{"compound": "AlBN2", "space_group": "#3", "method": "DFT (r2SCAN)", "net spin moment [Bohr magnetons per atom]": 0.00}
{"compound": "Cr2O4F", "space_group": "P4/n", "method": "DFT (r2SCAN)", "net spin moment [Bohr magnetons per atom]": 0.00}
{"compound": "Ru2AlSi", "space_group": "Fm-3m", "method": "DFT (r2SCAN)", "net spin moment [Bohr magnetons per atom]": 0.00}
{"compound": "Mo3Tc4Ge", "space_group": "#229", "method": "DFT (PBEsol)", "net spin moment [Bohr magnetons per atom]": 0.00}
{"compound": "LaYSb2Se6", "space_group": "P21/c", "method": "DFT (r2SCAN)", "net spin moment [Bohr magnetons per atom]": 0.00}
{"compound": "SrZnBiH", "space_group": "#156", "method": "hybrid DFT (HSE06)", "net spin moment [Bohr magnetons per atom]": 0.00}
{"compound": "Tl2Pb2O3", "space_group": "I213", "method": "rev-vdW-DF2", "net spin moment [Bohr magnetons per atom]": 0.00}
{"compound": "CaAg2S2", "space_group": "#164", "method": "DFT (r2SCAN)", "net spin moment [Bohr magnetons per atom]": 0.00}
{"compound": "Co3BeSi4", "space_group": "#166", "method": "DFT (PBEsol)", "net spin moment [Bohr magnetons per atom]": 0.00}
{"compound": "rubidium niobate", "space_group": "#8", "method": "DFT (r2SCAN)", "net spin moment [Bohr magnetons per atom]": 0.00}
{"compound": "K2CdSiSe4", "space_group": "#29", "method": "r2SCAN+rVV10", "net spin moment [Bohr magnetons per atom]": 0.00}
{"compound": "TiTa2W", "space_group": "#225", "method": "DFT (r2SCAN)", "remark": "the magnetic order is undecided", "net spin moment [Bohr magnetons per atom]": 0.00}
{"compound": "ordered Hf0.5Ti0.5N", "space_group": "#194", "method": "DFT (r2SCAN)", "net spin moment [Bohr magnetons per atom]": 0.00}
{"compound": "LiCaBr3Cl2", "space_group": "P21", "method": "HSEsol", "net spin moment [Bohr magnetons per atom]": 0.00}
{"compound": "InGeSiAs", "space_group": "#31", "method": "r2SCAN+rVV10", "net spin moment [Bohr magnetons per atom]": 0.00}
{"compound": "NaCa2C6S2", "space_group": "#11", "method": "DFT (r2SCAN)", "net spin moment [Bohr magnetons per atom]": 0.00}
{"compound": "ordered Zr0.5Ti0.5O2", "space_group": "#13", "method": "DFT (r2SCAN)", "net spin moment [Bohr magnetons per atom]": 0.00}
{"compound": "Li3MnAl3O8", "space_group": "R-3m", "method": "r2SCANh", "net spin moment [Bohr magnetons per atom]": 0.00}
{"compound": "ordered CuInTe0.5S1.5", "space_group": "#5", "method": "hybrid DFT (HSE06)", "net spin moment [Bohr magnetons per atom]": 0.00}
{"compound": "BPO3", "space_group": "#146", "method": "DFT (r2SCAN)", "net spin moment [Bohr magnetons per atom]": 0.00}
{"compound": "Li3AgNb4O12", "space_group": "#204", "method": "hybrid DFT (HSE06)", "net spin moment [Bohr magnetons per atom]": 0.00}
{"compound": "KNa8V3O3S9", "space_group": "#36", "method": "hybrid DFT (HSE06)", "net spin moment [Bohr magnetons per atom]": 0.00}
{"compound": "CdI2-type zirconium(IV) telluride", "method": "r2SCAN+D4", "net spin moment [Bohr magnetons per atom]": 0.00}
{"compound": "Mg2IrSn", "space_group": "P63/mmc", "method": "DFT (r2SCAN)", "net spin moment [Bohr magnetons per atom]": 0.00}